First-principles data

GGA-PBEsol run on hexagonal Sc2CO (space group P-6m2, no. 187), (11-20) slab, film thickness 5.7 Å finished: mean nearest-neighbour (NN) spacing = 2.093 angstrom, slab thickness between the outermost nuclei = 3.764 angstrom, minimum atomic pair distance r_min = 2.052 angstrom
MEAM (force field) run on trigonal MnFe2Ni9 (space group P-3m1, no. 164), (0001) slab, film thickness 6.1 Å finished: specific surface energy = 1.82 J/m^2
GGA-PBEsol run on Ge2ZrTiO8 (space group C222) finished: total (electronic + ionic) dielectric constant = 14.3
PBE+D3(BJ) run on monoclinic ordered Mg0.5Zn0.5Cl2 (space group C2/m, no. 12), ultrathin sheet, layer number N = 1 finished: CBM depth below vacuum = 3.31 eV
PBE+D3(BJ) run on Al4P3As (space group R3m), (11-20) surface, 7.9 Å film finished: CBM depth below vacuum = 4.31 eV
HSE03 run on InAs (space group Pa-3) finished: calculated energy band gap = 0.00 eV [experimental value: InAs (F-43m): band gap = 0.35 eV (bulk)]
GGA-PBEsol run on rhombohedral Al6VGaO12 (space group R3, no. 146) finished: ρ = 4.426 g/cm^3, mean nearest-neighbour (NN) spacing = 1.871 angstrom, cell parameter a = 4.833 angstrom, c-axis length = 26.40 angstrom, mean bond length at the Ga site for 6-fold coordination = 2.002 angstrom, mean bond length at the V site for 6-fold coordination = 2.001 angstrom
GGA-PBEsol run on InGaSe2 (space group P4/mmm) finished: N(E) within ~0.4 eV of EF = 0.379 states/eV per atom
GGA-PBEsol run on orthorhombic ordered PbZr0.5Ti0.5O3 (space group Amm2, no. 38) finished: ΔHf = -2.47 eV/atom
GGA-PBEsol run on tetragonal sodium zinc antimonide (NaZnSb) (space group P4/nmm, no. 129), (100) slab, film thickness 11.0 Å finished: E_vac − EF = 3.55 eV
r²SCAN run on orthorhombic CoNi4Si10 (space group Immm, no. 71) finished: N(E) within ~0.4 eV of EF = 0.197 states/eV per atom
GGA-PBE run on hexagonal Na3Cl2Br (space group P-6m2, no. 187), (11-20) slab, film thickness 6.0 Å finished: CBM depth below vacuum = 2.23 eV
GGA-PBEsol run on orthorhombic PtPdSi2 (space group Pmn2_1, no. 31), (100) slab, film thickness 7.1 Å finished: E_vac − EF = 4.88 eV
DFT-LDA run on monoclinic Ni2Al5 (space group C2/m, no. 12), (100) slab, film thickness 8.9 Å finished: E_vac − EF = 3.99 eV
GGA-PBE run on monoclinic K6Si2O7 (space group P2_1/c, no. 14), neutral interstitial hydrogen atom, relative to the pure elements, supercell of 30 atoms finished: ΔEf = 2.05 eV
WC run on trigonal ordered GeSe0.5Te0.5 (space group P3m1, no. 156), aluminum incorporated on the germanium sublattice (site 6 of 6), 1-in-18 replacement finished: calculated widest gap in the density of states around EF = 0.361 eV, calculated HOMO-LUMO gap = 0.000 eV